CdSnSe2 [P4/mmm]; DFT-PBEsol; formation energy per atom: -0.45 eV/atom
Mg2AgInSe4 [I-42m], biaxially strained by -1.5% in the (100) plane; DFT-r2SCAN; volume: 26.9 Å³ per atom
MgGa2SiN4 [I-42m]; r2SCAN+D3(BJ)-ATM; volume: 10.9 Å³ per atom
Ba2ScAsO6 [Fm-3m]; DFT (LDA); theoretical energy band gap: 2.73 eV
Cs2MoBr6 [Fm-3m]; DFT (LDA); density of states N(E) averaged over approximately E_F ± 0.2 eV: 0.699 states/eV per atom; spin polarisation in the vicinity of the Fermi level: 100 %; maximum spin magnetic moment on a single atom: 1.549 μB
Sc3Pt2Al [Immm], -3% biaxial strain in the (001) plane; MACE-MPA-0 (machine-learned potential); volume: 18.6 Å³ per atom
HfSnS2Te2 [P-3m1]; DFT-HSE06; density of states N(E) averaged over approximately E_F ± 0.2 eV: 0.147 states/eV per atom
Tl2Ga2S3Te [P3m1]; HSE06+D3(BJ); theoretical minimum direct energy gap: 0.707 eV